First-principles data

r²SCAN on PBEsol geometries predicts that randomly placed interstitial C atoms in NiSi in Pnma (6.2 per 100 lattice sites, begun on the site that a learned potential chose) (remark: the interstitials may not be on their most stable site; many defects may have changed form on relaxing; a cell changed shape, which a film might not allow) has a change in energy per interstitial (if begun instead on the site that a DFT search chose) of -0.04 eV.